{"formula": "amorphous In-Ga-Zn oxide (In:Ga:Zn = 4:1:1)", "case": "O atom (bonded to 3 In and 1 Zn; 2.57 Å from the defect) at interstitial H (charge -1; as H on metal; nearest metals In at 1.8 Å, In at 2.0 Å, In at 2.9 Å, In at 3.0 Å and Ga at 3.0 Å)", "xc": "LAK on r2SCAN geometries", "remark": "such values missed their lab check; a learned potential made the glass; usually not the lowest form at this charge", "¹⁷O quadrupole coupling constant (C_Q) [MHz]": 2.65}
{"formula": "gas-phase dissociation ZnMe(SiH3)⁻ → Zn(SiH3) + CH3⁻", "xc": "ωB97M-V//ωB97X-D3(BJ)", "remark": "not checked against measurements; the ion is at best metastable", "D(0 K) [eV]": 2.90}
{"formula": "amorphous indium zinc oxide with an atomic In:Zn ratio of 5:1", "case": "O atom (bonded to 5 In; to 4 In without the defect; 3.05 Å from the defect) at an O vacancy (charge +2; the missing O was bonded to 3 In and 1 Zn; nearest metals Zn at 2.5 Å, In at 2.6 Å, In at 2.7 Å, In at 2.7 Å and In at 3.0 Å)", "xc": "LAK on r2SCAN geometries", "remark": "such values missed their lab check; a learned potential made the glass", "¹⁷O quadrupole coupling constant (C_Q) [MHz]": 2.10}
{"formula": "rutile SnO2", "case": "As substituting for Sn (AsSn), charge +1, no free-carrier scattering, 1e20 defects/cm³", "xc": "HSE06 (partly with r2SCAN force constants) + T-matrix and Boltzmann transport", "remark": "the same calculation in r2SCAN missed its lab check on dopants that give free carriers", "mode-averaged phonon scattering rate at 1.5 THz due solely to defect-induced mass disorder [ns⁻¹]": 0.11, "mode-averaged phonon scattering rate at 2 THz due solely to defect-induced mass disorder [ns⁻¹]": 0.37, "mode-averaged phonon scattering rate at 3 THz due solely to defect-induced mass disorder [ns⁻¹]": 2.6, "mode-averaged phonon scattering rate at 4 THz due solely to defect-induced mass disorder [ns⁻¹]": 15, "mode-averaged phonon scattering rate at 6 THz due solely to defect-induced mass disorder [ns⁻¹]": 26, "mode-averaged phonon scattering rate at 8 THz due solely to defect-induced mass disorder [ns⁻¹]": 17}
{"formula": "SiHCl3* dissociation to SiHCl2* + Cl* over Si-terminated HfSi(210) (lattice constants b < c < a)", "xc": "rev-vdW-DF2", "remark": "this method missed its lab check; the barrier may be too low, as DFT didn't follow the whole path; it probably has a faster way to split", "activation energy from the adsorbed reactant [eV]": 0.09, "transition-state energy relative to the gas-phase reactant [eV]": -1.63}
{"formula": "gaseous Mo(CO)3(PF3)", "case": "name: tricarbonyl(trifluorophosphine)molybdenum", "xc": "B2GP-PLYP-D3(BJ)//ωB97X-D3(BJ)", "remark": "not checked against measurements", "first vertical ionization energy [eV]": 8.68, "first adiabatic ionization energy [eV]": 8.30, "E(neutral) − E(anion) with both at the neutral equilibrium geometry [eV]": 1.59, "AEA [eV]": 1.89, "anion vertical detachment energy [eV]": 2.08}
{"formula": "wurtzite ZnS containing 16.7 at.% calcium relative to total cations", "case": "stress-free, one quasi-random Zn40Ca8S48 cell, single domain", "xc": "r2SCAN+rVV10", "remark": "not checked against measurements", "elastic modulus C11 [GPa]": 96, "elastic modulus C12 [GPa]": 57, "elastic modulus C13 [GPa]": 48, "elastic modulus C33 [GPa]": 83, "elastic modulus C44 [GPa]": 21}
{"formula": "low-density a-InGaZnO4 model with ρ = 5.24 g·cm⁻³", "case": "In atom (bonded to 4 O and 1 H; to 5 O without the defect; 1.86 Å from the defect) at an O vacancy holding one H (charge +1; as H on metal; the missing O was bonded to 1 In and 2 Zn; nearest metals In at 1.9 Å, Zn at 2.2 Å, Zn at 2.3 Å, Zn at 3.3 Å and In at 4.1 Å)", "xc": "LAK on r2SCAN geometries", "remark": "such values missed their lab check, which had only other elements; a learned potential made the glass; includes a lasting rearrangement of the glass; the sign means little, as η is near 1", "¹¹⁵In NMR quadrupolar coupling parameter C_Q [MHz]": -108}
{"formula": "gaseous GeH3(SiMe3)", "case": "name: (trimethylsilyl)germane", "xc": "binary-encounter-Bethe (BEB) theory on Hartree-Fock orbitals with an ωB97M-V threshold", "remark": "not checked against measurements", "peak electron-impact total ionization cross section (TICS) [Å²]": 16.6, "E(σ_max) for electron-impact ionization [eV]": 66}
{"formula": "the 180° domain wall on (10-10) in wurtzite Zn0.833Be0.167O", "case": "the zigzag inversion boundary IDB*, one random arrangement of 216 sites", "xc": "PBEsol on r2SCAN+rVV10 geometries", "remark": "not checked against measurements", "E_DW [mJ/m²]": 167, "mean E_b for domain wall motion by one step, wall kept flat [mJ/m²]": 280}
{"formula": "t-phase ZrO2 (P42/nmc) with 6.25% Sc (cation-site basis) and 1.56% compensating O vacancies (O-site basis)", "case": "clamped to the polar phase's (111) plane at -3% biaxial strain, in its own lowest orientation, one quasi-random Zr30Sc2O63 cell", "xc": "r2SCAN+rVV10", "remark": "the tetragonal cell is distorted, and is tetragonal only on average", "mean Sc charge state from Bader partitioning, positive for electron loss [e]": 2.12, "mean Zr charge state from Bader partitioning, positive for electron loss [e]": 2.68, "mean O charge state from Bader partitioning, positive for electron loss [e]": -1.34}
{"formula": "elementary step NH2* + O* → NH* + OH* on Mo(111)", "xc": "harmonic transition-state theory on RPBE//rev-vdW-DF2", "log10(k_f/s⁻¹) at 200 °C, per site at unit coverages": 6.1, "log10(k_f/s⁻¹) at 300 °C, per site at unit coverages": 7.3, "log10(k_f/s⁻¹) at 400 °C, per site at unit coverages": 8.1, "base-10 logarithm of the per-site reverse rate constant in s⁻¹ at 300 °C and unit coverages": 10.1}
{"formula": "conversion of H2O* and I* into HI* and OH* over the silicon-terminated (10-11) facet of hexagonal MoSi2", "xc": "RPBE//rev-vdW-DF2", "remark": "not checked against measurements; the surface itself rearranges", "reaction energy relative to isolated adsorbed species, without coadsorbate interactions [eV]": 0.41}
{"formula": "single Cu adatom on α-cristobalite SiO2(101) with 4.9 NH2 per nm²", "case": "unreacted with the surface", "xc": "HSE06+D3(BJ)//r2SCAN+rVV10", "remark": "the same calculation in r2SCAN+rVV10 missed its lab check; the surface is metastable, as it has a lower form", "energy required to remove the adatom from the surface to vacuum as a free atom [eV]": 0.72}
{"formula": "vacant O site near the boundary between a nitrided SiO2 film and the polar faces of the 4H polytype of SiC", "case": "5.4 Å into the amorphous SiO2 from interface 2, the C face, (000-1), of 4H-SiC against nitrided SiO2, at a site bonded to 2 Si", "xc": "HSE06", "remark": "one site in one model; a metastable level; a lower state of another sort isn't counted; not converged with the cell's size; this method missed its lab check", "thermodynamic charge-state transition energy (+2/+1) measured from the valence band top of 4H-SiC [eV]": 1.01, "+2/+1 charge-transition level with respect to the 4H-SiC CBM, positive below it [eV]": 2.12, "thermodynamic charge-state transition energy (+2/+1) measured from the valence band top of amorphous SiO2 [eV]": 3.33, "(+2/+1) charge transition level below the CBM of amorphous SiO2 [eV]": 4.14}
{"formula": "the aqueous cleavage of the Ga-O bond of Ga(OH)2(H2O)-OSn(OH)3 (a cluster model of an oxide of In, Ga, Zn or Sn, such as IGZO or ITO) by HF", "case": "3 further explicit waters, etchant at 1 mol/L, a path on which the metal first binds the new group", "xc": "r2SCAN-D4/SMD//B3LYP-D4", "remark": "this method missed its lab check; the metal has fewer neighbors than in many solids, so may react far more easily than its film; the metal may hold too few waters; ωB97M-V's barriers on metals are below measured ones; forms with a further bridge, which can be much lower, were left out", "free energy of activation ΔG_act (25 °C, max. rise from reactants or any prior minimum) [kJ/mol]": 44.1, "log10(k_Eyring/s⁻¹) per bond at 25 °C with 1 mol/L etchant": 5.1}